Simulation summary

When the 119Sn Mössbauer spectrum of Sr2RhAg3Sn4 (P-4m2, no. 115) is calculated with r2SCAN meta-GGA, the mean isomer shift against CaSnO3 or SnO2 is 1.99 mm/s.
We ran r2SCAN meta-GGA on the 119Sn Mössbauer spectrum of ScRu4Sn3 (I4/mmm) and found that its mean isomer shift against CaSnO3 or SnO2 is 1.22 mm/s.
When the 119Sn Mössbauer spectrum of Y3Sn5Bi2 (Cmmm, no. 65) is calculated with r²SCAN+rVV10, the mean isomer shift against CaSnO3 or SnO2 is 2.34 mm/s.
We ran r²SCAN+rVV10 on the 119Sn Mössbauer spectrum of InSnS2 (P-1, no. 2) and found that its mean isomer shift against CaSnO3 or SnO2 is 3.22 mm/s.
When the 119Sn Mössbauer spectrum of CsKSn2Sb2 (P3m1, no. 156) is calculated with r²SCAN+rVV10, the mean isomer shift against CaSnO3 or SnO2 is 2.43 mm/s.
We ran r2SCAN meta-GGA on the 119Sn Mössbauer spectrum of YRuSn3 (I4mm, no. 107) and found that its mean isomer shift against CaSnO3 or SnO2 is 2.00 mm/s.
We ran r2SCAN meta-GGA on the 119Sn Mössbauer spectrum of Rh2PdSn4 (C2/m) and found that its mean isomer shift against CaSnO3 or SnO2 is 1.99 mm/s.
We ran r2SCAN meta-GGA on the 119Sn Mössbauer spectrum of Sr2Rh4Sn3Ge (P-4m2, no. 115) and found that its mean isomer shift against CaSnO3 or SnO2 is 1.74 mm/s.
We ran r2SCAN meta-GGA on the 119Sn Mössbauer spectrum of AgGaSn3 (C2/m) and found that its mean isomer shift against CaSnO3 or SnO2 is 2.58 mm/s.
We ran r2SCAN meta-GGA on the 119Sn Mössbauer spectrum of La3AuSn3 (C2/m, no. 12) and found that its mean isomer shift against CaSnO3 or SnO2 is 1.93 mm/s.
When the 119Sn Mössbauer spectrum of Y2CoSn2 (C2/m, no. 12) is calculated with r2SCAN meta-GGA, the mean isomer shift against CaSnO3 or SnO2 is 1.78 mm/s.
We ran r2SCAN meta-GGA on the 119Sn Mössbauer spectrum of Y2Pt4GaSn3 (P-4m2, no. 115) and found that its mean isomer shift against CaSnO3 or SnO2 is 1.45 mm/s.
When the 119Sn Mössbauer spectrum of VNi12Sn3 (P4/mmm, no. 123) is calculated with r2SCAN meta-GGA, the mean isomer shift against CaSnO3 or SnO2 is 1.38 mm/s.
We ran r2SCAN meta-GGA on the 119Sn Mössbauer spectrum of Sr2Pd4CuSn3 (P-4m2, no. 115) and found that its mean isomer shift against CaSnO3 or SnO2 is 1.83 mm/s.
We ran r2SCAN meta-GGA on the 119Sn Mössbauer spectrum of BaMgSn3 (I4mm, no. 107) and found that its mean isomer shift against CaSnO3 or SnO2 is 2.31 mm/s.
When the 119Sn Mössbauer spectrum of Ca6Co2Sn7 (C2/m) is calculated with r2SCAN meta-GGA, the mean isomer shift against CaSnO3 or SnO2 is 1.97 mm/s.
When the 119Sn Mössbauer spectrum of La2IrSn2 (C2/m) is calculated with r2SCAN meta-GGA, the mean isomer shift against CaSnO3 or SnO2 is 1.88 mm/s.
When the 119Sn Mössbauer spectrum of PdGaSn3 (C2/m) is calculated with r2SCAN meta-GGA, the mean isomer shift against CaSnO3 or SnO2 is 2.55 mm/s.
We ran r2SCAN meta-GGA on the 119Sn Mössbauer spectrum of CaPd5Sn3 (Cmcm, no. 63) and found that its mean isomer shift against CaSnO3 or SnO2 is 1.78 mm/s.
When the 119Sn Mössbauer spectrum of PdAu2Sn4 (R-3m, no. 166) is calculated with r2SCAN meta-GGA, the mean isomer shift against CaSnO3 or SnO2 is 2.35 mm/s.
When the 119Sn Mössbauer spectrum of Ir2Sn3 (P63/mmc, no. 194) is calculated with r2SCAN meta-GGA, the mean isomer shift against CaSnO3 or SnO2 is 1.67 mm/s.
When the 119Sn Mössbauer spectrum of Sn3Sb (P4/mmm, no. 123) is calculated with r²SCAN+rVV10, the mean isomer shift against CaSnO3 or SnO2 is 2.45 mm/s.
When the 119Sn Mössbauer spectrum of Pd12InSn3 (P4/mmm) is calculated with r2SCAN meta-GGA, the mean isomer shift against CaSnO3 or SnO2 is 1.69 mm/s.
We ran r2SCAN meta-GGA on the 119Sn Mössbauer spectrum of Ni2InSn2 (Pmmn, no. 59) and found that its mean isomer shift against CaSnO3 or SnO2 is 1.80 mm/s.